DFT results

titanium(IV) oxide (TiO2) (P3121), +1% uniaxial deformation along [11-20] / GFN1-xTB (tight binding) (remark: doubtful) / hole mass (harmonic mean over directions): 2.614 m_e; vs lab value: unstrained TiO2 (anatase, I41/amd): hole mass = 0.8 m_e (298 K)
Ge4Si3Ti (P-43m) / revTPSS / hole mass (harmonic mean over directions): 7.180 m_e